Calculated properties

* CeLa3Rb4Se8 in No. 166: r2SCAN+rVV10 rms displacement along one axis at 298 K (Rb) 0.133 Å, rms displacement along one axis at 298 K (La) 0.097 Å, rms displacement along one axis at 298 K (Ce) 0.096 Å, rms displacement along one axis at 298 K (Se) 0.105 Å